Computed values

ScSe2 (C2/m, No. 12), interstitial H atom (H_i) by the study of a defect in HSE06 (with r2SCAN's lattice and size correction) => HSE06 formation energy of H_i⁺ at the VBM (H2 gas reference) 0.71 eV
AgCuHgSnTe4 (I-4, No. 82), interstitial H atom (H_i) by the study of a defect in HSE06 (with r2SCAN's lattice and size correction) => HSE06 formation energy of H_i⁺ at the VBM (H2 gas reference) 1.21 eV